Simulation summary

Compound & System & Method & Remark & Calculated band center of the minority-spin Sn p states within the gap relative to E$_{VBM}$ [eV] & Calculated lower band edge of the minority-spin Sn p defect band within the gap, above E$_{V}$ [eV] & Calculated upper edge of the minority-spin tin p level in the band gap above the valence-band maximum [eV] & Fractional occupation of the minority-spin Sn p level within the gap [%] & Share on Sn of the minority-spin Sn p level in the gap [%] \\
\hline
N-site-doped GaN (P63mc, [Sn]/([Sn]+[N]) = 6.25%, N_Sn = 2.7×10²¹ cm⁻³) & periodic array of neutral dopants, at the undoped r2SCAN lattice, no spin-orbit coupling & HSE06 on r2SCAN geometries & not checked against measurements & 1.61 & 1.16 & 1.88 & 100 & 36 \\